First-principles data

r²SCAN gives an O atom (bonded to 1 In and 2 Ga at 1.87 to 2.06 Å) in amorphous mixed oxide of indium, gallium and zinc in the atomic proportions 1:4:1 (quenched, defect-free, sample ID 4) (remark: such values missed their lab check; a learned potential made the glass) a ¹⁷O quadrupolar coupling constant C_Q of 4.08 MHz and an asymmetry parameter of the nuclear quadrupole interaction of 0.75.

HSE06 on r2SCAN geometries gives an O atom (bonded to 3 In and 1 Zn; 3.63 Å from the defect) at an O vacancy with one H 2.2 Å away (charge -1; as H on metal; the missing O was bonded to 2 In and 2 Ga; the metals nearest to the vacant site are In at 1.5 Å, Zn at 1.7 Å, In at 2.3 Å, Ga at 2.8 Å and Ga at 3.7 Å) in amorphous mixed oxide of indium, gallium and zinc in the atomic proportions 4:2:3 (remark: such values missed their lab check; a learned potential made the glass; metals trap two of the electrons, and in HSE06 such forms are almost never as stable as charge +1) a ¹⁷O quadrupolar coupling constant C_Q of 2.43 MHz.

HSE06 on r2SCAN geometries predicts that an O atom (bonded to 3 Ga; 3.60 Å from the defect) at interstitial H (charge +1; as a hydroxyl; nearest metals Ga at 2.4 Å, Zn at 2.5 Å, Zn at 2.5 Å, Ga at 2.6 Å and Ga at 2.8 Å) in amorphous Ga-Zn oxide (Ga:Zn = 5:1) (remark: such values missed their lab check; a learned potential made the glass) has a ¹⁷O quadrupolar coupling constant C_Q of 5.27 MHz.

LAK on r2SCAN geometries gives an O atom (bonded to 1 In and 2 Ga; 3.22 Å from the defect) at an O vacancy holding one H (charge +1; as H on metal; the missing O was bonded to 1 In and 2 Ga; nearest metals Ga at 1.6 Å, Ga at 2.0 Å, In at 2.5 Å, Ga at 3.3 Å and Ga at 3.6 Å) in In-Ga-O in the amorphous phase (In:Ga at. ratio 1:5) (remark: such values missed their lab check; a learned potential made the glass) a ¹⁷O quadrupolar coupling constant C_Q of 4.70 MHz.

LAK on r2SCAN geometries gives an O atom (bonded to 2 In and 1 Ga; 3.61 Å from the defect) at an O vacancy (charge +2; the missing O was bonded to 3 In; nearest metals In at 2.0 Å, In at 2.3 Å, In at 2.4 Å, Ga at 3.1 Å and Ga at 3.4 Å) in amorphous In-Ga-Zn oxide (In:Ga:Zn = 3:2:1) (remark: such values missed their lab check; a learned potential made the glass) a ¹⁷O quadrupolar coupling constant C_Q of 5.10 MHz.

HSE06 on r2SCAN geometries predicts that an O atom (bonded to 1 Ga and 3 Zn; 2.95 Å from the defect) at an O vacancy (charge +2; the missing O was bonded to 1 Ga and 3 Zn; nearest metals Zn at 2.3 Å, Zn at 2.8 Å, Zn at 3.3 Å, Zn at 3.3 Å and Zn at 3.6 Å) in Ga-Zn-O in the amorphous phase (Ga:Zn at. ratio 1:2) (remark: such values missed their lab check; a learned potential made the glass; includes a lasting rearrangement of the glass) has a ¹⁷O quadrupolar coupling constant C_Q of -1.86 MHz.

LAK on r2SCAN geometries gives an O atom (bonded to 2 In, 1 Ga and 1 Zn; 3.85 Å from the defect) at an O vacancy with one H 2.4 Å away (charge -1; as H on metal; the missing O was bonded to 2 Ga and 1 Zn; the metals nearest to the vacant site are Zn at 1.4 Å, Ga at 1.4 Å, Ga at 2.0 Å, Zn at 3.4 Å and Zn at 3.7 Å) in amorphous InGaZnO4 (cooled at 3 K/ps) (remark: such values missed their lab check; a learned potential made the glass; it may ionize in a larger cell; metals trap two of the electrons, and in HSE06 such forms are almost never as stable as charge +1) a ¹⁷O quadrupolar coupling constant C_Q of 1.55 MHz.

HSE06 on r2SCAN geometries predicts that an O atom (bonded to 3 In and 1 Ga; 2.60 Å from the defect) at interstitial H (charge +1; as a hydroxyl; nearest metals In at 2.6 Å, In at 2.6 Å, In at 2.8 Å, Ga at 2.8 Å and Ga at 3.0 Å) in amorphous In-Ga oxide (In:Ga = 2:1) (remark: such values missed their lab check; a learned potential made the glass) has a ¹⁷O quadrupolar coupling constant C_Q of -2.26 MHz.

HSE06 on r2SCAN geometries predicts that an O atom (bonded to 1 In and 2 Ga; 3.77 Å from the defect) at interstitial H (charge -1; as a hydroxyl; nearest metals Ga at 2.3 Å, Ga at 2.4 Å, In at 2.7 Å, In at 2.8 Å and In at 3.0 Å) in amorphous mixed oxide of indium, gallium and zinc in the atomic proportions 2:3:1 (remark: such values missed their lab check; a learned potential made the glass; metals trap two of the electrons, and in HSE06 such forms are almost never as stable as charge +1; includes a lasting rearrangement of the glass) has a ¹⁷O quadrupolar coupling constant C_Q of 4.42 MHz.

HSE06 on r2SCAN geometries gives an O atom (bonded to 3 In and 1 Zn; 3.25 Å from the defect) at an O vacancy holding one H (charge -1; as H on metal; the missing O was bonded to 2 In and 2 Zn; nearest metals Zn at 2.1 Å, Zn at 2.2 Å, In at 2.5 Å, In at 2.5 Å and In at 3.2 Å) in In-Zn-O in the amorphous phase (In:Zn at. ratio 2:1) (remark: such values missed their lab check; a learned potential made the glass; the structure isn't a minimum in HSE06; it may ionize in a larger cell; metals trap two of the electrons, and in HSE06 such forms are almost never as stable as charge +1; includes a lasting rearrangement of the glass) a ¹⁷O quadrupolar coupling constant C_Q of 2.08 MHz.

r²SCAN gives an O atom (bonded to 2 In and 2 Zn at 1.99 to 2.51 Å) in amorphous In-Zn oxide (In:Zn = 1:2) (defect-free, quenched sample 3) (remark: such values missed their lab check; a learned potential made the glass) a ¹⁷O quadrupolar coupling constant C_Q of 3.35 MHz and an asymmetry parameter of the nuclear quadrupole interaction of 0.21.

r²SCAN gives an O atom (bonded to 1 Ga and 2 Zn; 3.26 Å from the defect) at an O vacancy holding one H (charge -1; as H on metal; the missing O was bonded to 1 Ga and 3 Zn; nearest metals Zn at 1.7 Å, Ga at 1.7 Å, Zn at 1.8 Å, Zn at 2.1 Å and Zn at 3.7 Å) in Ga-Zn-O in the amorphous phase (Ga:Zn at. ratio 1:1) (remark: such values missed their lab check; a learned potential made the glass; it may ionize in a larger cell; metals trap two of the electrons) a ¹⁷O quadrupolar coupling constant C_Q of 2.25 MHz and an asymmetry parameter of the nuclear quadrupole interaction of 0.67.

HSE06 on r2SCAN geometries gives an O atom (bonded to 3 Ga at 1.86 to 1.95 Å) in In-Ga-O in the amorphous phase (In:Ga at. ratio 1:2) (quenched, defect-free, sample ID 6) (remark: such values missed their lab check; a learned potential made the glass) a ¹⁷O quadrupolar coupling constant C_Q of 6.10 MHz.

LAK on r2SCAN geometries predicts that an O atom (bonded to 1 In and 3 Zn; 2.59 Å from the defect) at an O vacancy holding one H (charge -1; as H on metal; the missing O was bonded to 1 In, 1 Ga and 2 Zn; nearest metals Ga at 1.5 Å, Zn at 1.9 Å, In at 2.0 Å, Zn at 2.7 Å and Zn at 2.8 Å) in amorphous mixed oxide of indium, gallium and zinc in the atomic proportions 5:1:6 (remark: such values missed their lab check; a learned potential made the glass; it may ionize in a larger cell; metals trap two of the electrons, and in HSE06 such forms are almost never as stable as charge +1) has a ¹⁷O quadrupolar coupling constant C_Q of 3.18 MHz.

r²SCAN predicts that an O atom (bonded to 2 In and 1 Ga; 2.53 Å from the defect) at an O vacancy holding one H (charge +1; as H on metal; the missing O was bonded to 2 In and 1 Ga; nearest metals Ga at 1.8 Å, In at 2.1 Å, In at 2.6 Å, In at 3.2 Å and In at 3.7 Å) in amorphous mixed oxide of indium, gallium and zinc in the atomic proportions 3:1:1 (remark: such values missed their lab check; a learned potential made the glass) has a ¹⁷O quadrupolar coupling constant C_Q of 4.42 MHz and an asymmetry parameter of the nuclear quadrupole interaction of 0.23.

LAK on r2SCAN geometries gives an O atom (neighbours Ga at 1.84 Å (which has 4 O), Ga at 1.86 Å (4 O), Ga at 1.98 Å (3 O); 2.16 Å from the defect) at an O vacancy (charge 0; the missing O was bonded to 3 Ga; nearest metals Ga at 1.4 Å, Ga at 1.6 Å, Ga at 2.3 Å, Ga at 3.1 Å and Ga at 3.6 Å) in am-Ga₂O₃ (remark: such values missed their lab check; a learned potential made the glass) a ¹⁷O quadrupolar coupling constant C_Q of 5.92 MHz and an asymmetry parameter of the nuclear quadrupole interaction of 0.25.